Calculated properties

Within r²SCAN, RaPaO₂N in P4/mmm, tetragonal is found to have a field gradient Vzz (Ra) of 15.4 ×10²¹ V/m², a field gradient's asymmetry (Ra) of 0.00, a field gradient Vzz (Pa) of -5.70 ×10²¹ V/m², a field gradient's asymmetry (Pa) of 0.00, a field gradient Vzz (O) of 1.98 ×10²¹ V/m² and a field gradient's asymmetry (O) of 0.38.